formula & symmetry & system & method & remark & DOS near E_F (about ±0.4 eV) [states/eV per atom] \\
\hline
AuZn₃ & I4/mmm, No. 139 & - & PBEsol+D3 & - & 0.245 \\
Mo₂RuPtSi₂ & P2₁/c, No. 14 & 2 + 2 superlattice & HISS & doubtful: the cell isn't fully relaxed & 0.390 \\